First-principles data

Y2RuGeSi (space group C2/m) was studied in r2SCAN meta-GGA, where its Y 4d PDOS per atom integrated over occupied states equals 2.1, its yttrium 4d band centre (filled states only, Fermi level at zero) equals -2.27 eV, its Ru 4d PDOS per atom integrated over occupied states equals 7.5, its ruthenium 4d band centre (filled states only, Fermi level at zero) equals -2.38 eV, its Ge 4s PDOS per atom integrated over occupied states equals 1.3 and its germanium 4s band centre (filled states only, Fermi level at zero) equals -9.22 eV.
PrNdPm2N4 (space group P2/m) was studied in r2SCAN meta-GGA, where its b-axis hole effective mass equals 0.47 mₑ, its effective mass of holes in the [101] direction equals 0.47 mₑ and its effective mass of holes in the [10−1] direction equals 0.49 mₑ.